Computed values

At the PBEsol level, the (110) face of RuCo2Ni2Al5 intermetallic [P4mm] (slab thickness = 4.1 Å) shows a D(E) averaged from about 0.2 eV below to about 0.2 eV above EF of 0.989 states/eV per atom, a spin polarisation near the Fermi level of -22.48 % and a highest spin moment of any atom of 0.654 μ_B.

According to PBEsol, a (110) surface slab of Ir2ZnAl intermetallic (approximately 13 Å thick) (remark: doubtful) has a D(E) averaged from about 0.2 eV below to about 0.2 eV above EF of 0.579 states/eV per atom.

At the LDA level, zirconium molybdenum oxide (ZrMoO4) [Cmmm] shows a D(E) averaged from about 0.2 eV below to about 0.2 eV above EF of 0.372 states/eV per atom, a spin polarisation near the Fermi level of 90.51 % and a highest spin moment of any atom of 1.901 μ_B.

According to r2SCAN+rVV10, barium lanthanum telluride (BaLaTe2) [R-3m] has a D(E) averaged from about 0.2 eV below to about 0.2 eV above EF of 0.497 states/eV per atom and a Fermi velocity averaged over the Fermi surface of 5.132 10⁵ m/s.

According to r2SCAN+rVV10, the (110) face of V3Rh7 intermetallic [C2/m] (slab thickness = 14.5 Å) has a D(E) averaged from about 0.2 eV below to about 0.2 eV above EF of 0.882 states/eV per atom.

At the PBEsol level, Ta4Nb5 [P-3m1] shows a D(E) averaged from about 0.2 eV below to about 0.2 eV above EF of 1.376 states/eV per atom.

At the PBEsol level, FeSi2 (iron disilicide) [P4/mmm] shows a D(E) averaged from about 0.2 eV below to about 0.2 eV above EF of 0.398 states/eV per atom and a Fermi velocity averaged over the Fermi surface of 2.360 10⁵ m/s.

According to r2SCAN, the (100) face of CoNi2 intermetallic [C2/c] (slab thickness = 8.0 Å) has a D(E) averaged from about 0.2 eV below to about 0.2 eV above EF of 1.013 states/eV per atom, a spin polarisation near the Fermi level of -69.10 % and a highest spin moment of any atom of 2.047 μ_B.

According to WC, the (10-11) surface of Ba3Sr2In4 [P-3m1] (4.6 Å film) (remark: doubtful: the average over energy may be far from the value at the Fermi level itself, and can even change the other way) has a D(E) averaged from about 0.2 eV below to about 0.2 eV above EF of 0.939 states/eV per atom.

According to LDA, a (001) surface slab of Ta2Rh2In intermetallic (slab thickness of about 8 Å, indexed in the ordered cell, Ta atoms nearest the surface replaced with Mo) has a D(E) averaged from about 0.2 eV below to about 0.2 eV above EF of 1.300 states/eV per atom.

According to r2SCAN, a (10-10) film of Fe3Ga (about 13 Å thick, with Co for the outermost Fe) has a D(E) averaged from about 0.2 eV below to about 0.2 eV above EF of 0.587 states/eV per atom, a spin polarisation near the Fermi level of -44.19 % and a highest spin moment of any atom of 2.754 μ_B.

According to LDA, the (111) surface of Sc2Ni6B [Fm-3m] (8.6 Å film) has a D(E) averaged from about 0.2 eV below to about 0.2 eV above EF of 0.377 states/eV per atom.

At the r2SCAN+SOC level, the (001) face of PtAu5Cu6 intermetallic [Immm] (slab thickness = 5.9 Å) shows a D(E) averaged from about 0.2 eV below to about 0.2 eV above EF of 0.271 states/eV per atom.

At the rev-vdW-DF2 level, the (101) surface of LaSc5Al4 [P4/mmm] (13.2 Å film) shows a D(E) averaged from about 0.2 eV below to about 0.2 eV above EF of 0.909 states/eV per atom.

According to PBEsol, a (111) surface slab of TaRh3 intermetallic (approximately 11 Å thick) has a D(E) averaged from about 0.2 eV below to about 0.2 eV above EF of 0.824 states/eV per atom.

According to LDA, the (001) face of strontium iron nitride (SrFeN2) [P21/c] (slab thickness = 12.3 Å) has a D(E) averaged from about 0.2 eV below to about 0.2 eV above EF of 0.544 states/eV per atom.

At the MS-PBEl level, the (100) face of LaAu2ZnAl intermetallic [I-4m2] (slab thickness = 8.4 Å) shows a D(E) averaged from about 0.2 eV below to about 0.2 eV above EF of 0.672 states/eV per atom.

According to r2SCAN, a (11-20) surface slab of TiAuAl intermetallic (approximately 9 Å thick, with Cd on the outermost Al sites) has a D(E) averaged from about 0.2 eV below to about 0.2 eV above EF of 1.012 states/eV per atom.

At the r2SCAN level, Ba4Au3 intermetallic [R-3m] shows a D(E) averaged from about 0.2 eV below to about 0.2 eV above EF of 0.774 states/eV per atom.

At the HSE06 level, a (11-20) film of Mg2YAs2 (about 11 Å thick (on the ordered crystal's own axes), with Al for the outermost Mg) shows a D(E) averaged from about 0.2 eV below to about 0.2 eV above EF of 0.190 states/eV per atom.

According to r2SCAN+D3(BJ)-ATM, magnesium vanadium gallium carbide (MgV4GaC2) [P-6m2] has a D(E) averaged from about 0.2 eV below to about 0.2 eV above EF of 0.540 states/eV per atom.

At the PBEsol level, the (110) face of Ti4WCo3 intermetallic [P4/mmm] (slab thickness = 10.7 Å) shows a D(E) averaged from about 0.2 eV below to about 0.2 eV above EF of 0.975 states/eV per atom.

At the HSE06 level, the (11-20) face of hafnium niobium indium carbide (HfNbInC) [P-3m1] (slab thickness = 8.1 Å) shows a D(E) averaged from about 0.2 eV below to about 0.2 eV above EF of 0.498 states/eV per atom.

At the HSEsol level, a (110) surface slab of VPt3Zn2 intermetallic (approximately 8 Å in thickness, {110}-oriented with respect to the parent tetragonal axes) shows a D(E) averaged from about 0.2 eV below to about 0.2 eV above EF of 0.437 states/eV per atom.